Crystal, Symmetry, Case, Method, Result
Pt₃SeS₃Te₂, "P3m1, no. 156", biaxially strained by -1.2% in the (0001) plane, DFT-r2SCAN, electronic DOS in a window of about ±0.2 eV centered on the Fermi energy 0.252 states/eV per atom
AlZnCa, "P6̄2m, no. 189", -, HISS, electronic DOS in a window of about ±0.2 eV centered on the Fermi energy 0.331 states/eV per atom
silver indium telluride, "R3m, no. 160", -, DFT-HSE06, electronic DOS in a window of about ±0.2 eV centered on the Fermi energy 0.063 states/eV per atom
Y4AgCd, P4/mmm, on the lattice of Y4AgIn, DFT-PBEsol, "electronic DOS in a window of about ±0.2 eV centered on the Fermi energy 1.652 states/eV per atom; unscreened plasma energy averaged over polarisation directions 2.991 eV; Drude plasma frequency for light polarized in the basal plane 3.452 eV; c-axis unscreened plasma energy 1.731 eV; bulk resistivity × MFP, directional mean 13.74 10⁻¹⁶ Ω m²; in-plane ρλ product 10.50 10⁻¹⁶ Ω m²"
Al₃Pt₂Y, "P6/mmm, no. 191", -, DFT-r2SCAN, "electronic DOS in a window of about ±0.2 eV centered on the Fermi energy 0.382 states/eV per atom; unscreened plasma energy averaged over polarisation directions 5.350 eV; Drude plasma frequency for light polarized in the basal plane 5.099 eV; c-axis unscreened plasma energy 5.820 eV; bulk resistivity × MFP, directional mean 13.30 10⁻¹⁶ Ω m²; in-plane ρλ product 13.02 10⁻¹⁶ Ω m²"
Ag₂LaCaAs₂, "P3̄m1, no. 164", -, optB88-vdW, electronic DOS in a window of about ±0.2 eV centered on the Fermi energy 0.407 states/eV per atom
palladium cobaltate, "R3̄m, no. 166", keeping the RhPdO₂ lattice, AM05, electronic DOS in a window of about ±0.2 eV centered on the Fermi energy 0.366 states/eV per atom; ⟨v_F⟩ 2.738 10⁵ m/s
NbZrGe₂Sb₂, "P4mm, no. 99", "-3% (001) biaxial strain, out-of-plane dimension fixed", DFT-HSE06, electronic DOS in a window of about ±0.2 eV centered on the Fermi energy 0.201 states/eV per atom; total energy per atom referenced to zero strain 35.04 meV/atom; average in-plane stress (tensile positive) -10.18 GPa